Simulation summary

Calculations on Ta substituting for Si at the (113) twin boundary in C54 TiSi2 (solute density 2.79 per nm², axis labels chosen so that a < b < c) with LAK + Landauer transport (remark: the same calculation in r2SCAN missed its lab check on pure metals' clean boundaries; may not be converged) yield an impurity-induced excess boundary resistance (resistance × area) of 0.11 fΩ m², an ASR (area-specific resistance) of 1.77 fΩ m², a ⟨R⟩, average electron reflection probability of 51.6 % and a Landauer–Büttiker conductance per unit area of 0.2920 ×10¹⁵ S/m².
With PBEsol + Landauer transport, we obtain for Zn impurity at the bcc W Σ5 (310)[001] symmetric tilt GB (replacing W, 3.15 solute atoms per nm²) (remark: the same calculation in r2SCAN missed its lab check on pure metals' clean boundaries; may not be converged) an impurity-induced excess boundary resistance (resistance × area) of 0.4 fΩ m², an ASR (area-specific resistance) of 1.43 fΩ m², a ⟨R⟩, average electron reflection probability of 57.7 % and a Landauer–Büttiker conductance per unit area of 0.4031 ×10¹⁵ S/m².
With r2SCAN + Landauer transport, we obtain for O at the Σ3 (112)[1-10] symmetric tilt grain boundary in fcc Ir (interstitial, 2.76 solute atoms per nm²) (remark: this method missed its lab check on pure metals' clean boundaries; may not be converged) an impurity-induced excess boundary resistance (resistance × area) of -0.009 fΩ m², an ASR (area-specific resistance) of 0.566 fΩ m², a ⟨R⟩, average electron reflection probability of 53.0 % and a Landauer–Büttiker conductance per unit area of 0.9377 ×10¹⁵ S/m².
With r2SCAN + Landauer transport, we obtain for N solute at the fcc Rh Σ5 (001) twist boundary (interstitial impurity, 1.38 impurity atoms per nm²) (remark: this method missed its lab check on pure metals' clean boundaries; may not be converged) an impurity-induced excess boundary resistance (resistance × area) of 0.010 fΩ m².
Calculations on titanium replacing aluminum at a Σ5 (210)[001] symmetrical tilt boundary in CsCl-structured NiAl (boundary loaded with 1.36 solute atoms per nm²) with r2SCAN + Landauer transport (remark: this method missed its lab check on pure metals' clean boundaries; may not be converged) yield an impurity-induced excess boundary resistance (resistance × area) of 0.089 fΩ m², an ASR (area-specific resistance) of 0.906 fΩ m², a ⟨R⟩, average electron reflection probability of 48.0 % and a Landauer–Büttiker conductance per unit area of 0.5294 ×10¹⁵ S/m².